NiAs-type scandium monotelluride (P63/mmc, no. 194), Mo substituting for Sc (Mo_Sc), 1 in 24 by TM (remark: doubtful: it includes the strain energy of another functional's geometry) → substitution energy 3.3 eV
wadsleyite (magnesium orthosilicate), Na substituting for Mg (Na_Mg) (site 1 of 3), 1 in 8 by DFT (PBEsol) → substitution energy 4.5 eV
ZrAgYS4 (Imma, no. 74), Bi substituting for S (Bi_S) (next to 1 Ag, 2 Y and 1 Zr), 1 in 16 by r2SCAN meta-GGA → substitution energy 4.1 eV
Nb3B4 (C2/m), C substituting for B (3-fold site), 1 in 20 by HSE06 hybrid DFT → substitution energy 2.5 eV